DFT results

We ran rev-vdW-DF2 on CH3OH on O-precovered Mo(110) (10.7 O/nm²) (1.12 nm² cell) (remark: the layer has a lower arrangement that the search missed) and found that its shortest bond from adsorbate O to surface Mo is 2.37 Å, its longest C-H bond length within the adsorbate is 1.10 Å, its C-O bond length within the adsorbate is 1.47 Å and its O-H bond length within the adsorbate is 0.98 Å.